Computed values

When C₅H₄BrNO (space group Pna2₁) is calculated with r²SCAN+rVV10, the n-type DOS effective mass is 6.9 mₑ, the Nc at 300 K is 4.5e+20 cm^-3, the energy separation between the two lowest conduction bands is 0.00 eV, the effective mass of holes is 28 mₑ, the DOS effective mass m*_DOS (holes) is 25 mₑ and the effective DOS Nv (T = 300 K) is 3.1e+21 cm^-3.
When Na₂MnUSe₄ (sodium manganese uranium selenide) (space group P2/m) is calculated with r2SCAN, the n-type DOS effective mass is 3.3 mₑ, the Nc at 300 K is 1.5e+20 cm^-3, the energy separation to the next conduction band of the same spin is 0.20 eV, the spin splitting between the conduction band edges is 0.79 eV, the effective mass of holes is 1.9 mₑ and the DOS effective mass m*_DOS (holes) is 4.9 mₑ.